First-principles data

crystal; system; theory; shortest adsorbate–surface F–Ir distance [Å]
F₂ on p(2×2)-O/Ir(111), 0.25 ML O in fcc hollows; coverage 0.98 per nm², reacted: split into 2 × F (on Ir), 1 F-F bond opened; rev-vdW-DF2; 1.95